RPBE predicts that the (100) Ca3PbN surface (Pm-3m) (remark: on the Ca2N side of (100), next to Ca and N) has a RPBE activation energy for N2 dissociation from the gas phase of 1.96 eV and a RPBE energy of the N2 dissociation transition state relative to the gas-phase molecule and clean surface of 1.959 eV.
RPBE predicts that the (110) NbGaGe surface (Fdd2) (remark: on (110), next to Ga and Nb) has a RPBE activation energy for N2 dissociation from the gas phase of 0.61 eV, a ΔE‡(N2* dissociation, RPBE) of 1.03 eV and a RPBE energy of the N2 dissociation transition state relative to the gas-phase molecule and clean surface of 0.61 eV.
RPBE predicts that the (111) surface of Hf2CuGa3 (Cm) (remark: on the HfGa side of (111), next to Ga and Hf) has a RPBE activation energy for N2 dissociation from the gas phase of 0.23 eV, a ΔE‡(N2* dissociation, RPBE) of 0.71 eV, a RPBE energy of the N2 dissociation transition state relative to the gas-phase molecule and clean surface of 0.23 eV and a dissociative chemisorption energy of N2 with fragments on neighbouring sites at the RPBE level of -2.14 eV.
RPBE predicts that the (010) BaLaSi2 surface (Cmcm) (remark: on (010), next to Ba, La and Si) has a RPBE activation energy for N2 dissociation from the gas phase of 1.06 eV, a ΔE‡(N2* dissociation, RPBE) of 1.66 eV and a RPBE energy of the N2 dissociation transition state relative to the gas-phase molecule and clean surface of 1.059 eV.
RPBE gives the (51-1) Ni8ZnSi2 surface (C2/m) (remark: on (51−1), next to Ni) a RPBE activation energy for N2 dissociation from the gas phase of 1.94 eV, a ΔE‡(N2* dissociation, RPBE) of 2.17 eV and a RPBE energy of the N2 dissociation transition state relative to the gas-phase molecule and clean surface of 1.939 eV.
RPBE gives the (100) Mn3Co4Ga surface (I4/mmm) (remark: on (100), next to Co and Mn) a RPBE activation energy for N2 dissociation from the gas phase of 0.44 eV, a ΔE‡(N2* dissociation, RPBE) of 1.10 eV, a RPBE energy of the N2 dissociation transition state relative to the gas-phase molecule and clean surface of 0.408 eV and a dissociative chemisorption energy of N2 with fragments on neighbouring sites at the RPBE level of -2.08 eV.
RPBE predicts that the (02-21) Zr2NiAl3 surface (R-3m) (remark: on (02−21), nearest to Zr) has a RPBE activation energy for N2 dissociation from the gas phase of 0.00 eV.
RPBE predicts that the (110) Ac2TlGe2 surface (P4/mbm) (remark: on (110), next to Ac and Ge) has a RPBE activation energy for N2 dissociation from the gas phase of 1.43 eV and a dissociative chemisorption energy of N2 with fragments on neighbouring sites at the RPBE level of -0.64 eV.
RPBE predicts that the (010) TaRe2B surface (Cmcm) (remark: on (010)) has a RPBE activation energy for N2 dissociation from the gas phase of 0.00 eV.
RPBE gives the (100) Tl5CeS4 surface (C2/m) (remark: on (100), next to Ce and S) a RPBE activation energy for N2 dissociation from the gas phase of 5.58 eV, a dissociative chemisorption energy of N2 with fragments on neighbouring sites at the RPBE level of 3.65 eV and a RPBE energy of the N2 dissociation transition state relative to the gas-phase molecule and clean surface of 5.577 eV.
RPBE predicts that the (211) Hf4GaSi surface (P4/mcc) (remark: on (211), with the saddle 2.29 eV below the gas) has a RPBE activation energy for N2 dissociation from the gas phase of 0.00 eV.